Calculations on RbCrSe2(11-20) (space group R3m, no. 160) (3.8-Å-thick slab) with PBEsol yield a highest spin magnetic moment among all atomic sites of 2.943 μB.

Calculations on Re substituting for Mg in akimotoite (MgSiO3) (space group R-3) (1 in 14) with BLYP (remark: doubtful: differences from other cells or methods may come from unequal k-meshes, smearings or other settings) yield a highest spin magnetic moment among all atomic sites of 0.755 μB.

Calculations on ordered Zr0.5Ti0.5F3 (space group R-3m, no. 166) with HSE06 yield a highest spin magnetic moment among all atomic sites of 1.387 μB.

With PBEsol, we obtain for MgCu2P2O8 (space group C2) a highest spin magnetic moment among all atomic sites of 0.647 μB.

Calculations on Hf at the La position (Hf_La) in LaAl3O6 (space group C2/c, no. 15) (site fraction 1/4) with HSE06 (remark: doubtful: differences from other cells or methods may come from unequal k-meshes, smearings or other settings) yield a highest spin magnetic moment among all atomic sites of 0.399 μB.

Calculations on Zn16CS15 (space group P3m1, no. 156) with r²SCAN (remark: doubtful: the moment doesn't fit the electron count, so bands are partly filled on this k-mesh) yield a highest spin magnetic moment among all atomic sites of 0.736 μB.

Calculations on MnBiS2Cl (space group Pnma, no. 62) with HSE06 (remark: not the ground state) yield a highest spin magnetic moment among all atomic sites of 4.598 μB.

With r²SCAN, we obtain for a neutral Br vacancy in KHBr2 (space group P63/mmc) (32-atom cell) (remark: doubtful: two programs disagree under PBEsol) a highest spin magnetic moment among all atomic sites of 0.604 μB.

Calculations on Mn at the Li position (Mn_Li) (11-fold site) in Li4CaSb2 (space group R-3m, no. 166) (site fraction 1/28) with SCAN0 yield a highest spin magnetic moment among all atomic sites of 4.414 μB.

With r2SCAN+D3(BJ), we obtain for Te at the Br position (Te_Br) in potassium tetrabromoplatinate(II) (space group P4/mmm, no. 123) (site fraction 1/16) (remark: doubtful: the result may have an error that comes from the set-up or the analysis) a highest spin magnetic moment among all atomic sites of 0.332 μB.

Calculations on Co2Ge3O8 (space group C2/m, no. 12) with r2SCAN+rVV10 yield a highest spin magnetic moment among all atomic sites of 2.599 μB.

Calculations on SrCuO6I (space group P312, no. 149) with MGGAC yield a highest spin magnetic moment among all atomic sites of 1.036 μB.

With r2SCAN+rVV10, we obtain for a neutral vacancy on the Pt sublattice (V_Pt) (6-fold site) in MnPt3O6 (space group Cmmm, no. 65) (30 atoms/cell) (remark: not the ground state; doubtful: the result may have an error that comes from the set-up or the analysis) a highest spin magnetic moment among all atomic sites of 3.784 μB.

With PBEsol, we obtain for Mo at the As position (Mo_As) in Cu3As2O8 (space group P-1, no. 2) (site fraction 1/4) (remark: not the ground state) a highest spin magnetic moment among all atomic sites of 0.580 μB.

Calculations on a film, in (10-10) orientation, of Rb2LiCrI6 (ca. 14 Å thick, in the ordered crystal's own setting, outermost I sites occupied by Br) with HSE03 yield a highest spin magnetic moment among all atomic sites of 3.118 μB.

Calculations on cesium manganese bromide(10-10) (space group P63/mmc, no. 194) (13.1-Å-thick slab) with r2SCAN+rVV10 (remark: not the ground state) yield a highest spin magnetic moment among all atomic sites of 4.601 μB.

With r²SCAN, we obtain for the (100) surface of Rb2TiF5 (space group Immm) (10.0 Å film) a highest spin magnetic moment among all atomic sites of 0.775 μB.

Calculations on Ba3Cr2S6 (space group R-3c) with r²SCAN (remark: not the ground state) yield a highest spin magnetic moment among all atomic sites of 2.991 μB.

Calculations on Tl2ReCl2Br4 (space group C2/m, no. 12) with SCAN+rVV10 (remark: not the ground state) yield a highest spin magnetic moment among all atomic sites of 2.391 μB.

Calculations on K2NaFeO3 (space group Cmme, no. 67) with optB88-vdW yield a highest spin magnetic moment among all atomic sites of 3.636 μB.

With r2SCAN+rVV10, we obtain for LiLa2ReO6 (space group P21/c, no. 14) (remark: doubtful: differences from other cells or methods may come from unequal k-meshes, smearings or other settings) a highest spin magnetic moment among all atomic sites of 1.032 μB.

With PBEsol, we obtain for a film, in (001) orientation, of Ir2O2F3 (ca. 11 Å thick, in the ordered crystal's own setting, outermost F sites occupied by Br) (remark: doubtful) a highest spin magnetic moment among all atomic sites of 0.449 μB.

With PBEsol, we obtain for Se substituting for Sb in BaMg2Sb2 (space group C2/c) (1 in 16) a highest spin magnetic moment among all atomic sites of 0.053 μB.

Calculations on the (001) surface of Cr4SnS8 (space group F-43m) (5.0 Å film) with HSEsol yield a highest spin magnetic moment among all atomic sites of 2.983 μB.